First-principles data

TaNbMo8 (P-1)
functional: optB88-vdW
remark: doubtful: it includes the strain energy of another functional's geometry
enthalpy of mixing ΔH_mix from the I4/m end members TaMo4 and NbMo4: 0.317 meV per atom